W3Mo (Cmcm) was studied in r²SCAN, where its density of states at the Fermi level equals 0.40 per eV per atom.